formula & space group & system & theory & remark & result & measured \\
\hline
Co₄PtAl₅ (110) surface & P4/mmm, #123 & 7.9 Å film & PBEsol & - & mean NN distance 2.441 Å; vertical distance between the film's topmost and bottommost nuclei 6.333 Å; minimum nearest-neighbour distance 2.370 Å & - \\
Pb2SnS3 & - & (100) film, about 8 Å thick ({110} on the underlying cubic axes), with Hg for the outermost Pb & vdW-DF3-opt1 & - & theoretical band gap 0.34 eV & - \\
Ir₆Al₂B (111) surface & Fm3̄m, #225 & 9.1 Å film & HSE06 & - & theoretical band gap 0.00 eV & - \\
AuSn₂Sb & R3̄m, #166 & - & OFR2 & - & DOS within ~0.2 eV of E_F 0.414 states/eV per atom; average band velocity magnitude at E_F 9.887 10⁵ m/s & - \\
La₃Ni₃Ge₂ (110) surface & Cmcm, #63 & 7.8 Å film & LDA & doubtful: it includes the strain energy of another functional's geometry & surface energy γ 1.18 J/m² & - \\
PdAg2F6 & P-31m & neutral Pd-on-Ag antisite, 27-atom cell, from the pure elements & HSE06 & doubtful: it includes the strain energy of another functional's geometry & ΔE_f 0.80 eV & - \\
MoCuAl2 & P4/mmm & neutral Mo vacancy, 32-atom cell & AM05 & - & DOS within ~0.4 eV of E_F 0.505 states/eV per atom; DOS spin polarization near E_F 4.86 %; highest spin moment of any atom 0.273 μB & - \\
InAl₃N₃P & Pm, #6 & point defect V_Al⁰ (site 1 of 3), 32-atom cell & r²SCAN+D3(BJ) & - & net magnetic moment of the simulation cell (spin only) 1.01 μB; highest spin moment of any atom 0.594 μB & - \\
Pt₃NiAl₄ & P4/mmm, #123 & - & HSE06 & - & enthalpy of formation -1.00 eV/atom & - \\
Pd₂AuAgSn₄ & P2/m, #10 & point defect Au_Ag⁰, 32-atom cell & r2SCAN & - & DOS within ~0.4 eV of E_F 0.348 states/eV per atom & - \\
HfTi2C3 & I4/mmm & (100) surface, 9.4 Å film & HSE06 & doubtful: it includes the strain energy of another functional's geometry & surface energy γ 3.73 J/m² & - \\
Ge₄SeS₃ & Cm, #8 & - & SevenNet-l3i5 (machine-learned potential) & doubtful: it includes the strain energy of another functional's geometry & mixing enthalpy with respect to P3m1 GeS and P3m1 GeSe 0.416 meV per atom & - \\
Pd₄Pt₂CoAl₂ & Cm, #8 & - & r2SCAN & doubtful: the cells may be in different spin or electronic states, so their differences needn't come from the stated change & mixing enthalpy with respect to Fmmm Pd₆CoAl₂ and Fmmm Pt₆CoAl₂ -3.804 meV per atom & - \\
thortveitite-type Sc₂Ge₂O₇ & - & point defect Bi_Ge, 1 in 6 & TASK & - & net magnetic moment of the simulation cell (spin only) 1 μB; highest spin moment of any atom 0.237 μB & - \\
monoclinic Cu₂SiS₃ & - & substitutional vanadium impurity at the Si site, 12.5% V & HSE06 & - & unit cell dimension a 6.361 Å; b-axis lattice constant 11.23 Å; lattice constant c 6.325 Å; average distance from the impurity site to the 4 nearest atoms 2.247 Å; volume change per atom 0.493 % & - \\
Ti₃W₄ (010) surface & Fmm2, #42 & 11.3 Å film & r²SCAN+rVV10 & - & surface energy γ 3.05 J/m² & - \\
Cs₂Ga₃ (101) surface & I4/mmm, #139 & 17.3 Å film & BEEF-vdW & - & WF 2.00 eV & - \\
V₅Si & Cmmm, #65 & - & PBEsol & - & DOS within ~0.4 eV of E_F 1.048 states/eV per atom & - \\
TaPt₂ (001) surface & Cmcm, #63 & 11.8 Å film & PBEsol & - & DOS within ~0.2 eV of E_F 0.520 states/eV per atom & - \\
SnGe6Si9 & Pm & P substituting for Si (site 1 of 9), 1 in 18 & HSE06 & doubtful: it includes the strain energy of another functional's geometry & substitution energy E_sub 0.51 eV & - \\
In₃AlP₃As & Pmm2, #25 & point defect V_As⁰, 32-atom cell & HSE03 & doubtful: the moment doesn't fit the electron count, so bands are partly filled on this k-mesh & theoretical maximum gap around the Fermi energy 0.572 eV; theoretical ε(lowest unoccupied) − ε(highest occupied) 0.000 eV; net magnetic moment of the simulation cell (spin only) 0.505 μB; highest spin moment of any atom 0.045 μB & - \\
Ca₅Ga₃ & Fmmm, #69 & point defect Ba_Ca (4-fold site), 1 in 20 & HSE06 & doubtful: it includes the strain energy of another functional's geometry & substitution energy E_sub 0.39 eV & - \\
In₃Sn₃Se₈ & R3̄m, #166 & point defect Heᵢ⁰, 28-atom cell & PBEsol & - & DOS within ~0.4 eV of E_F 0.381 states/eV per atom & - \\
Hf₃NbCN₂ (100) surface & I4mm, #107 & 11.2 Å film & HSE06 & - & DOS within ~0.2 eV of E_F 0.354 states/eV per atom & - \\
Zr₃Ni₄Si₄ & Immm, #71 & - & HISS & - & DOS within ~0.4 eV of E_F 0.245 states/eV per atom & - \\
chalcopyrite ZnSiP₂ & I4̄2d, #122 & point defect Ru_Si, 25% Ru & mBJ & - & theoretical maximum gap around the Fermi energy 0.684 eV; theoretical ε(lowest unoccupied) − ε(highest occupied) 0.684 eV & undoped ZnSiP2 (chalcopyrite, I-42d): band gap = 2.1 eV \\
Ga₆AlSb₇ & R3, #146 & point defect V_Sb⁰ (site 3 of 3), 28-atom cell & LDA & doubtful & net magnetic moment of the simulation cell (spin only) 0.002 μB; highest spin moment of any atom 0.000 μB & - \\
KMnSbI₆ & P312, #149 & point defect V_I⁰, 27-atom cell & HSEsol & doubtful & theoretical maximum gap around the Fermi energy 1.403 eV & - \\
Ag₃Zn₂F₈ (110) surface & C2/m, #12 & 11.1 Å film & WC & doubtful: the smearing may have much effect on the result & theoretical band gap 0.16 eV & - \\
Ni₂Se₃ (0001) surface & R3̄c, #167 & 5.2 Å film & r2SCAN & doubtful: it includes the strain energy of another functional's geometry & surface energy γ 0.43 J/m² & - \\
Au₆Ag₂Zn₃ (100) surface & C2/m, #12 & 9.2 Å film & HSE06 & - & WF 4.50 eV & - \\
PdNi3B2 & Fmm2 & neutral Pd-on-Ni antisite (site 2 of 2), 36-atom cell, from the pure elements & r2SCAN & - & ΔE_f 0.68 eV & - \\